Calculated properties

rhombohedral Sn3Si5 (R3m) by GGA-PBEsol → bulk modulus K 67 GPa
tetragonal Rb2SF4Br2 (I4/mmm) by GGA-PBEsol → bulk modulus K 15 GPa
triclinic NaGe2H3O5 (P1) by HSE → bulk modulus K 35 GPa
PrAuPb (P63mc) by PET-OMat-S (machine-learned potential) → bulk modulus K 64 GPa